compound	case	functional	remark	result
amorphous HfO2 with 6.7 OH per nm²	reaction [C11H19O2]* + HfCl4 → Cl* + [C11H19O2]HfCl3* at a full inhibitor layer of 2,2,6,6-tetramethyl-3,5-heptanedione (enol) (bound by Hthd + OH* → C11H19O2* + H2O; 1.7 per nm²), 1.19 nm² cell, gas at 10 Pa	transition-state theory on r2SCAN+rVV10	not checked against measurements; an unconfirmed saddle; in the adsorbed product the ligand only bridges to the surface; one patch of a glass that a learned potential made; the product can fall back, so it assumes a further step that takes 1 s; with estimated vibrations	base-10 logarithm of the per-site net rate in s⁻¹ at 150 °C, assuming no competing reactions -1.4; base-10 logarithm of the per-site net rate in s⁻¹ at 250 °C, assuming no competing reactions -3.7; base-10 logarithm of the per-site net rate in s⁻¹ at 350 °C, assuming no competing reactions -5.2
a-Si$_{3}$N$_{4}$ slab terminated by NH$_{2}$ (4.3 nm⁻²) and NH (4.3 nm⁻²)	reaction [CH2O3S]H* + RuO4 → [CH2O3S]ORuO2(OH)* at a full inhibitor layer of methanesulfonic acid (bound by MeSO3H + NH2* → CH3SO3* + NH3; 3.4 per nm²), 1.16 nm² supercell, gas pressure 10 Pa	transition-state theory on r2SCAN+rVV10	not checked against measurements; an unconfirmed saddle; its edge-sharing tetrahedra may be unusually reactive; one patch of a glass that a learned potential made; the slab has a lower form; with estimated vibrations	Arrhenius activation energy of the reaction from the adsorbed state at 250 °C 1.75 eV; log10(ν / s⁻¹) of the reaction out of the adsorbed state at 250 °C 11.4; log10 of the rate constant from the adsorbed state in s⁻¹ at 250 °C -5.5; lg(k$_{rev}$/s⁻¹), T = 250 °C -6.3; log10 of the reaction probability per impingement at T = 250 °C -15.9
bare Mo(110)	reaction PhCOOH → C7H5O2* + H* (by O-H scission; PhCOOH = benzoic acid), 1.12 nm² cell	r2SCAN+rVV10	-	O–H separation at the saddle point for the bond that breaks 1.26 Å; lower limit of the transition-state imaginary frequency 1451 1/cm; ΔZPE‡ relative to the separated reactants -0.32 eV
wurtzite ZnO with Be on 25% of the cation sites	(0001) film at -1% biaxial strain, one quasi-random Zn36Be12O48 cell	r2SCAN+rVV10	-	mean in-plane Born effective charge of Zn (plane normal to c) 2.02 e; mean Z*$_{∥}$(Zn), parallel to c 2.11 e; mean in-plane Born effective charge of Be (plane normal to c) 1.93 e; mean Z*$_{∥}$(Be), parallel to c 1.96 e; mean in-plane Born effective charge of O (plane normal to c) -2.00 e; mean Z*$_{∥}$(O), parallel to c -2.07 e
O_i in a-In-Ga-O (In:Ga = 1:1)	peroxide-type site, coordination in charge state 0: O_a (Ga 1.91 Å, In 2.34 Å), O_b (In 2.13 Å, In 2.28 Å)	r2SCAN	a learned potential made the glass; not checked against measurements, and a related check on crystals missed; a single hole may be bound too weakly; one site in one model; includes a lasting rearrangement of the glass	effective U of the defect -0.06 eV
amorphous indium gallium zinc oxide with an atomic ratio of In:Ga:Zn = 1:1:2	In atom (bonded to 5 O; to 6 O without the defect; 3.66 Å from the defect) at an O vacancy (charge +2; the missing O was bonded to 2 In and 2 Zn; nearest metals Zn at 2.1 Å, In at 2.1 Å, In at 2.5 Å, Zn at 2.7 Å and Zn at 3.3 Å)	r2SCAN	such values missed their lab check, which had only other elements; a learned potential made the glass	quadrupole coupling constant C_Q of ¹¹⁵In -150 MHz; electric field gradient asymmetry parameter 0.61
the gas-phase insertion ZrF4 + SiH2 → Zr(SiH2F)F3	-	PBE0-D3(BJ)//ωB97X-D3(BJ)	the same calculation in ωB97M-V missed its lab check on transition metals' reaction enthalpies	Δ$_{r}$H(298 K) -128.9 kJ/mol
P42/nmc-phase HfO$_{2}$ with 12.5% La and 6.25% Ce cation substitution, compensated by vacancies on 3.12% of the O sites	cell and ions relaxed to zero stress, single Hf$_{26}$La$_{4}$Ce$_{2}$O$_{62}$ SQS cell	HSE06	not checked against measurements; the tetragonal cell is distorted, and is tetragonal only on average; the cell is held, and may deform if free	mean optical dielectric constant 4.42